Computed values

Crystal & Space group & System & Method & Result \\
\hline
Pb4Se2STe & Cm & -1% uniaxial strain along [001] & DFT-r2SCAN & mean atomic volume 29.9 Å3/atom \\
orthorhombic Ca4 N1 Sb1 Te1 & Cmcm & - & DFT-PBEsol & lowest ω$_{opt}$(Γ) (< 0 if imaginary) 76.20 1/cm \\
monoclinic Co1 Nb10 Rh1 & C2/m & -1.5% biaxial strain parallel to (100) & DFT-r2SCAN & computed VBM–CBM gap 0.00 eV \\
ZrNbVN3 & P-3m1 & - & optB86b-vdW & average DOS within approximately ±0.4 eV of the Fermi level 0.390 states/eV per atom \\